* As4Br3P3, sheet, +1.2% uniaxial strain along the shortest lattice vector: PBE (remark: doubtful) electron affinity χ 4.6 eV
* C2SbV, sheet, biaxial strain ε∥ = +2.4%: PBEsol (remark: doubtful) electron affinity χ 5.2 eV
* Ti2S3Se, sheet, on the lattice of Hf2S3Se: r2SCAN (remark: doubtful: the cells may differ in a second way, such as a distortion that only some of them made, so their differences needn't come from the stated change) electron affinity χ 5.6 eV
* As2Br2HfTi, sheet, biaxial strain ε∥ = +4%: LAK (remark: doubtful) electron affinity χ 3.9 eV
* WMoS4, sheet: BLYP electron affinity χ 3.9 eV
* Bi2Se3, sheet: PBE+D3(BJ) electron affinity χ 5.0 eV
* Sb2SeTe2, sheet, -0.5% uniaxial strain along a shortest lattice vector: PBEsol (remark: doubtful) electron affinity χ 4.6 eV
* CaH4O4Zn, sheet: PBE electron affinity χ 1.5 eV
* WSeTe, sheet, +2.4% biaxial strain in its plane: WC electron affinity χ 3.9 eV
* MoS2SeTeW, sheet: PBE (remark: doubtful) electron affinity χ 4.4 eV
* MoSSe, sheet, +1.5% biaxial strain in its plane: LDA (remark: doubtful) electron affinity χ 4.4 eV
* InGaSSe, sheet, -1% uniaxial strain along a shortest lattice vector: PBE (remark: doubtful) electron affinity χ 4.6 eV
* S3SeW2, sheet: r2SCAN+rVV10 electron affinity χ 3.9 eV
* BiSb3Se6, sheet: revPBE electron affinity χ 4.7 eV
* GeSb2Te4, sheet, +1% uniaxial strain along the shortest lattice vector: PBE (remark: doubtful) electron affinity χ 4.3 eV
* Br6CdSn, sheet: PBE+D3(BJ) electron affinity χ 5.0 eV
* GeS4Sb2, sheet: LDA (remark: doubtful) electron affinity χ 5.3 eV
* GeSe, sheet, +1.5% uniaxial strain along a shortest lattice vector: PBEsol electron affinity χ 3.5 eV
* Cl2Cu, sheet, uniaxial strain εyy = -3%, y in-plane and ⊥ shortest lattice vector: PBE (remark: doubtful) electron affinity χ 6.4 eV
* C2NbSb, sheet, uniaxial strain εyy = -1.2%, y in-plane and ⊥ shortest lattice vector: PBE+SOC (remark: doubtful) electron affinity χ 5.1 eV
* SSb8Se6Te5, sheet, biaxial strain ε∥ = +3%: HSE06@PBE (remark: doubtful) electron affinity χ 4.0 eV
* MoSe2, sheet: r2SCAN+rVV10 electron affinity χ 4.0 eV
* Sr3SnO4, sheet: HSE06 (remark: doubtful) electron affinity χ 2.4 eV
* WSSe, sheet: PBEsol (remark: doubtful) electron affinity χ 4.0 eV
* MoSeTe, sheet, uniaxial strain εyy = -1.2%, y in-plane and ⊥ shortest lattice vector: PBE electron affinity χ 3.8 eV
* S2Ti, sheet: r2SCAN electron affinity χ 5.8 eV
* SnTe, sheet, ΔL/L0 = +1.5% along the in-plane direction orthogonal to a shortest lattice vector, other dimensions clamped: HSE06@PBE (remark: doubtful: the k-points may have missed a band edge, or a crossing of bands) electron affinity χ 3.3 eV
* AsP, sheet, biaxial strain ε∥ = -1.5%: PBE+D3 electron affinity χ 4.0 eV
* BiSb5Te9, sheet, uniaxial strain εyy = -2%, y in-plane and ⊥ shortest lattice vector: PBE electron affinity χ 4.3 eV
* Zr2Se3Te, sheet: PBE electron affinity χ 5.4 eV
* Bi2InSbTe6, sheet: HSE03 (remark: doubtful) electron affinity χ 4.8 eV
* GaS, sheet: PBEsol electron affinity χ 3.7 eV